Calculated properties

Mg3La4Ge (P4/mmm) by PBEsol -> energy of formation -0.27 eV per atom
InAlGa₃Sb₅ (Cm) by r2SCANh (remark: doubtful: it includes the strain energy of another functional's geometry) -> energy of mixing from InAl4Sb5 and InGa4Sb5 in the Imm2 structure 2.179 meV/atom
alpha-Mg₂C₃, (100) surface plane, 10.5 Å thick layer by HSE12s -> computed smallest direct gap 2.118 eV
Sc2GaAl3N6 (P4mm), In substituting for Al (site 3 of 3), 1 in 12 by AM05 (remark: doubtful: it includes the strain energy of another functional's geometry) -> substitution energy 3.39 eV